Relaxed structures from a DFT study of GeH4 adsorbed on bare InP(110)

They can include metastable forms and reference structures, such as a clean host or a free molecule. Learned potentials proposed many of the starting structures, and made any amorphous part.

A slab (GeH4In30P30), relaxed in r2SCAN+rVV10 with the first 24 atoms held:
65
Lattice="12.4857 0 0 0 11.7716 0 0 0 26" pbc="T T F"
P 2.082 1.655 5
P 6.243 1.657 5.001
P 10.404 1.655 5
P 2.081 7.543 5.002
P 6.243 7.545 5.001
P 10.405 7.543 5.002
In 0 0.414 5.651
In 4.163 0.413 5.651
In 8.323 0.413 5.651
In 0 6.3 5.651
In 4.162 6.301 5.651
In 8.323 6.301 5.651
In 2.083 2.927 7.23
In 6.243 2.928 7.231
In 10.403 2.927 7.23
In 2.08 8.813 7.234
In 6.243 8.815 7.232
In 10.406 8.813 7.234
P 0 4.403 7.308
P 4.162 4.407 7.311
P 8.323 4.407 7.311
P 0 10.293 7.313
P 4.161 10.292 7.313
P 8.325 10.292 7.313
In 0 0.011 9.391
In 4.162 0.018 9.384
In 8.323 0.011 9.393
P 2.079 1.512 9.391
P 6.244 1.512 9.39
P 10.404 1.51 9.391
In 0.001 5.89 9.389
In 4.16 5.895 9.39
In 8.325 5.896 9.389
P 2.079 7.392 9.391
P 6.243 7.392 9.389
P 10.407 7.393 9.391
P 4.162 10.296 11.446
In 10.406 2.93 11.548
P 0.005 4.404 11.472
P 4.158 4.402 11.467
P 8.323 4.405 11.466
In 2.085 8.818 11.544
In 6.237 8.817 11.541
In 10.404 8.817 11.546
P 0 10.293 11.471
P 8.321 10.293 11.474
In 2.083 2.915 11.559
In 6.24 2.926 11.551
In 0.003 0.415 13.134
In 8.321 0.42 13.132
In -0.001 6.304 13.125
In 4.154 6.296 13.122
In 8.329 6.3 13.122
In 4.166 0.36 13.177
P 2.087 1.645 13.787
P 6.24 1.66 13.774
P 10.406 1.657 13.78
P 2.081 7.547 13.78
P 6.239 7.533 13.769
P 10.404 7.546 13.78
H 4.271 10.462 14.756
H 6.5 10.429 15.83
Ge 5.011 10.357 16.113
H 4.604 9.032 16.729
H 4.558 11.539 16.956

A slab (GeH4In30P30), relaxed in r2SCAN+rVV10 with the first 24 atoms held:
65
Lattice="12.4857 0 0 0 11.7716 0 0 0 26" pbc="T T F"
P 2.082 1.655 5
P 6.243 1.657 5.001
P 10.404 1.655 5
P 2.081 7.543 5.002
P 6.243 7.545 5.001
P 10.405 7.543 5.002
In 0 0.414 5.651
In 4.163 0.413 5.651
In 8.323 0.413 5.651
In 0 6.3 5.651
In 4.162 6.301 5.651
In 8.323 6.301 5.651
In 2.083 2.927 7.23
In 6.243 2.928 7.231
In 10.403 2.927 7.23
In 2.08 8.813 7.234
In 6.243 8.815 7.232
In 10.406 8.813 7.234
P 0 4.403 7.308
P 4.162 4.407 7.311
P 8.323 4.407 7.311
P 0 10.293 7.313
P 4.161 10.292 7.313
P 8.325 10.292 7.313
In 0.001 0.012 9.392
In 4.162 0.018 9.384
In 8.324 0.011 9.391
P 2.08 1.512 9.39
P 6.245 1.512 9.391
P 10.405 1.51 9.391
In 4.163 5.895 9.39
In 8.322 5.893 9.392
In 12.484 5.893 9.386
P 2.079 7.391 9.39
P 6.244 7.394 9.39
P 10.404 7.393 9.391
P 4.161 10.296 11.445
In 10.403 2.93 11.548
P 0.001 4.405 11.465
P 4.166 4.402 11.467
P 8.319 4.405 11.473
In 2.086 8.817 11.541
In 6.238 8.818 11.543
In 10.406 8.817 11.545
P 0.002 10.294 11.474
P 8.323 10.292 11.471
In 2.084 2.925 11.552
In 6.241 2.915 11.56
In 0.002 0.42 13.133
In 8.321 0.414 13.134
In 4.17 6.296 13.123
In 8.324 6.304 13.126
In 12.481 6.3 13.121
In 4.157 0.36 13.177
P 6.237 1.644 13.786
P 2.083 1.659 13.775
P 10.403 1.658 13.78
P 2.084 7.533 13.769
P 6.242 7.548 13.779
P 10.406 7.546 13.779
H 4.045 10.458 14.746
H 1.842 10.429 15.872
Ge 3.336 10.349 16.12
H 3.752 9.019 16.719
H 3.815 11.523 16.96

A slab (GeH4In30P30), relaxed in r2SCAN+rVV10 with the first 24 atoms held:
65
Lattice="12.4857 0 0 0 11.7716 0 0 0 26" pbc="T T F"
P 2.082 1.655 5
P 6.243 1.657 5.001
P 10.404 1.655 5
P 2.081 7.543 5.002
P 6.243 7.545 5.001
P 10.405 7.543 5.002
In 0 0.414 5.651
In 4.163 0.413 5.651
In 8.323 0.413 5.651
In 0 6.3 5.651
In 4.162 6.301 5.651
In 8.323 6.301 5.651
In 2.083 2.927 7.23
In 6.243 2.928 7.231
In 10.403 2.927 7.23
In 2.08 8.813 7.234
In 6.243 8.815 7.232
In 10.406 8.813 7.234
P 0 4.403 7.308
P 4.162 4.407 7.311
P 8.323 4.407 7.311
P 0 10.293 7.313
P 4.161 10.292 7.313
P 8.325 10.292 7.313
In -0.001 0.012 9.392
In 4.162 0.011 9.391
In 8.323 0.018 9.384
P 2.081 1.51 9.391
P 6.241 1.512 9.391
P 10.406 1.512 9.389
In 0.002 5.894 9.386
In 4.163 5.894 9.392
In 8.322 5.895 9.39
P 2.082 7.394 9.392
P 6.242 7.394 9.39
P 10.406 7.391 9.39
P 8.325 10.296 11.447
In 2.083 2.931 11.548
P 0 4.406 11.465
P 4.167 4.405 11.473
P 8.32 4.402 11.467
In 2.08 8.817 11.546
In 6.248 8.819 11.544
In 10.4 8.817 11.541
P 4.163 10.293 11.471
P 12.484 10.294 11.474
In 6.245 2.915 11.56
In 10.403 2.927 11.55
In 4.165 0.415 13.134
In 12.484 0.421 13.132
In 0.005 6.3 13.121
In 4.162 6.305 13.126
In 8.316 6.296 13.123
In 8.329 0.361 13.177
P 6.249 1.645 13.787
P 2.083 1.658 13.78
P 10.403 1.662 13.774
P 2.08 7.546 13.78
P 6.244 7.548 13.78
P 10.401 7.533 13.769
H 8.448 10.467 14.76
H 10.679 10.437 15.828
Ge 9.192 10.37 16.115
H 8.784 9.049 16.74
H 8.742 11.557 16.953

A slab (GeH4In30P30), relaxed in r2SCAN+rVV10 with the first 24 atoms held:
65
Lattice="12.4857 0 0 0 11.7716 0 0 0 26" pbc="T T F"
P 2.082 1.655 5
P 6.243 1.657 5.001
P 10.404 1.655 5
P 2.081 7.543 5.002
P 6.243 7.545 5.001
P 10.405 7.543 5.002
In 0 0.414 5.651
In 4.163 0.413 5.651
In 8.323 0.413 5.651
In 0 6.3 5.651
In 4.162 6.301 5.651
In 8.323 6.301 5.651
In 2.083 2.927 7.23
In 6.243 2.928 7.231
In 10.403 2.927 7.23
In 2.08 8.813 7.234
In 6.243 8.815 7.232
In 10.406 8.813 7.234
P 0 4.403 7.308
P 4.162 4.407 7.311
P 8.323 4.407 7.311
P 0 10.293 7.313
P 4.161 10.292 7.313
P 8.325 10.292 7.313
In 0.002 0.01 9.395
In 4.157 0.018 9.384
In 8.331 0.018 9.384
P 2.079 1.516 9.393
P 6.244 1.508 9.388
P 10.409 1.516 9.393
In 0.001 5.889 9.39
In 4.162 5.894 9.392
In 8.325 5.891 9.396
P 2.08 7.389 9.39
P 6.245 7.388 9.38
P 10.408 7.388 9.39
P 4.154 10.287 11.45
P 8.336 10.288 11.449
In 6.243 2.923 11.547
P 0.002 4.407 11.476
P 4.17 4.412 11.473
P 8.319 4.411 11.485
In 6.244 8.827 11.517
In 10.412 8.805 11.548
P 0.006 10.287 11.473
In 2.088 2.935 11.553
In 10.403 2.934 11.554
In 2.083 8.797 11.554
In 0.003 0.414 13.129
In 4.15 0.396 13.115
In 8.339 0.397 13.115
In 0.007 6.299 13.141
In 8.315 6.309 13.149
In 4.184 6.282 13.169
P 6.247 7.596 13.748
P 6.243 1.614 13.758
P 2.086 1.654 13.782
P 10.405 1.652 13.782
P 2.091 7.534 13.791
P 10.41 7.543 13.786
H 4.75 4.551 14.937
H 7.214 4.553 15.168
Ge 5.906 4.54 15.957
H 5.803 3.285 16.805
H 5.805 5.803 16.8
